Formula, Space group, Functional, Bulk modulus B [GPa]
Ta2MnFe3, #194, r²SCAN, 183
BaLaAuS3, Cmcm, r²SCAN, 51
AuGeTe, #29, r2SCAN+rVV10, 82
Sc3Ru2Zn, #123, r²SCAN, 116
Ni6SiS2, #107, r²SCAN, 157
Na4CdP2, #166, r²SCAN, 26
PdAsSe, #198, r²SCAN, 104
KAlSe2, #140, r²SCAN, 28